Calculated properties

[ωB97M-V/SMD//B3LYP-D4 with no outer waters] aqueous [AsO3(H3SiO4)]²⁻, tetrahedral, singlet, ligand bound by 1 O, protonated at O ×3; ligand, in any protonation state: silicate: intrinsic atomic orbital partial charge on arsenic = 2.05 e, IAO-derived net charge of bound H3SiO4 = -0.69 e, avg. O(oxo) IAO charge = -1.12 e, intrinsic atomic orbital (IAO) charge of the most positive hydrogen = 0.426 e
[ωB97M-V/SMD//B3LYP-D4 with no outer waters] [As(PO4)(OH)2]²⁻(aq), trigonal pyramidal, singlet, ligand bound by 1 phosphoryl O; ligand, in any protonation state: phosphate: intrinsic atomic orbital partial charge on arsenic = 1.33 e, IAO-derived net charge of bound PO4 = -2.27 e, mean IAO partial charge on the OH ligands = -0.53 e, intrinsic atomic orbital (IAO) charge of the most positive hydrogen = 0.365 e